When the α-magnesium sesquicarbide (100) surface (7.9 Å thick layer) is calculated with PBEsol+D3(BJ) (remark: doubtful: it includes the strain energy of another functional's geometry), the γ_surf is 1.74 J/m².

When the CoCu6Al (11-20) surface (space group R-3m) (6.0 Å thick layer) is calculated with EAM (force field), the γ_surf is 1.52 J/m².